Computed values

According to PET-OMat-S (machine-learned potential), a neutral Zn vacancy (8-fold site) in Pd4Zn2SnGe in P4/mmm (32-atom cell, from the pure elements) has a formation energy of 0.9 eV. At the PET-OMat-S (machine-learned potential) level, a neutral Cd vacancy (V_Cd) (site 4 of 4) in Cd4Hg2S5Se in No. 156 (36-atom supercell, referenced to the pure elements) shows a formation energy of 3.5 eV. At the r²SCAN level, a neutral Ge vacancy (V_Ge) in Ti4Si3Ge in No. 10 (32-atom supercell, referenced to the pure elements) shows a formation energy of 1.9 eV. At the r²SCAN level, a neutral O vacancy (V_O) (site 2 of 6) in CdSnO2 in No. 6 (24-atom supercell, referenced to the pure elements) (remark: doubtful: it includes the strain energy of another functional's geometry) shows a formation energy of 3.4 eV. At the SevenNet-0 (machine-learned potential) level, a neutral H interstitial in Sc6IrO12 in R-3 (38-atom cell, from the pure elements) shows a formation energy of -1.2 eV. According to r2SCAN+rVV10, a neutral Mn-on-Mg antisite (Mn_Mg) in Li2MgMnF6 in No. 146 (40-atom supercell, referenced to the pure elements) has a formation energy of 2.9 eV. According to OFR2, a neutral In vacancy (V_In) (site 5 of 6) in In6GaAlP8 in No. 160 (48-atom supercell, referenced to the pure elements) (remark: doubtful: it includes the strain energy of another functional's geometry) has a formation energy of 4.3 eV. According to GGA-PBEsol, a neutral Fe-on-Co antisite (Fe_Co) (next to 2 Co, 2 Fe, 2 Mn and 6 Ni) in MnFe2Co3Ni6 in No. 10 (24-atom supercell, referenced to the pure elements) has a formation energy of 0.2 eV. According to HSE, a neutral S-on-In antisite (S_In) (4-fold site) in In3GaTe3S in No. 8 (32-atom supercell, referenced to the pure elements) (remark: doubtful: it includes the strain energy of another functional's geometry) has a formation energy of 2.6 eV. At the GGA-PBEsol level, a neutral B interstitial in ScHf6N8 in Fm-3m (60-atom cell, from the pure elements) (remark: doubtful) shows a formation energy of 0.5 eV. At the GGA-PBEsol level, a neutral Ca-on-Y antisite (Ca_Y) in CaYPd6 in No. 187 (48-atom supercell, referenced to the pure elements) shows a formation energy of 1.6 eV. According to r2SCAN+rVV10, a neutral Ba vacancy (next to 3 S and 3 Se) in Ba4SSe3 in R-3m (32-atom cell, from the pure elements) has a formation energy of 8.0 eV. At the GGA-PBEsol level, a neutral Sc vacancy (V_Sc) in ScCoP in No. 62 (24-atom supercell, referenced to the pure elements) shows a formation energy of 3.6 eV. At the r2SCAN+SOC level, a neutral Mg vacancy (V_Mg) (site 2 of 3) in CaMg5Se6 in No. 12 (36-atom supercell, referenced to the pure elements) (remark: doubtful: it includes the strain energy of another functional's geometry) shows a formation energy of 4.8 eV. According to MACE-MPA-0 (machine-learned potential), a neutral Pd vacancy (V_Pd) in PdFeCl4 in No. 82 (24-atom supercell, referenced to the pure elements) has a formation energy of -0.2 eV. According to PET-OMAD-S (machine-learned potential), a neutral Zn vacancy (V_Zn) (site 1 of 2) in Zn3GeSb4 in No. 121 (32-atom supercell, referenced to the pure elements) has a formation energy of 1.1 eV.